Simulation summary

| crystal | space group | system | method | average nearest-neighbor outward relaxation at the defect site [angstrom] | largest displacement magnitude among host-lattice atoms [angstrom] |
|---|---|---|---|---|---|
| YGa6AlN8 | P-42m | neutral Al-on-Ga antisite (site 2 of 3), 32-atom cell | hybrid DFT (HSE06) | -0.049 | 0.050 |